Crystal & Space group & Case & Theory & Remark & Result \\
\hline
CoPS & Pmn21 & (010) surface, 4.4 Å film & r²SCAN+rVV10 & - & E$_{surf}$ 1.86 J/m2 \\
Ag$_{2}$CdP$_{2}$S$_{6}$ & - & neutral antisite P on the Ag sublattice in a sheet, 33-atom cell, from the pure elements & vdW-DF2 & doubtful: it includes the strain energy of another functional's geometry & formation energy E$_{f}$ 2.14 eV \\
CdSnO3 & Pnma & - & PBEsol & - & hole conductivity effective mass (directional harmonic mean) 1.897 mₑ \\
Ba$_{3}$Zn$_{4}$Ga$_{2}$ & #12 & - & PBEsol & doubtful: the cells may differ in a second way, such as a distortion that only some of them made, so their differences needn't come from the stated change & a-axis lattice constant 11.95 Å; b 4.551 Å; lattice parameter c 9.159 Å \\
YPdAuIn(110) slab & #216 & 9.6 Å film & PBEsol & - & DOS within ~0.2 eV of E$_{F}$ 0.603 states/eV per atom \\
ScTi$_{2}$Al$_{4}$ & #139 & neutral antisite Al on the Ti sublattice, 28-atom cell, from the pure elements & LDA & doubtful: it includes the strain energy of another functional's geometry & formation energy E$_{f}$ 0.51 eV \\
La$_{3}$GeN(100) slab & #127 & 7.0 Å film & r2SCAN & - & E$_{surf}$ 0.73 J/m2 \\
RhAuIn$_{4}$(101) slab & #123 & 3.7 Å film & BLYP & - & DOS within ~0.2 eV of E$_{F}$ 0.636 states/eV per atom \\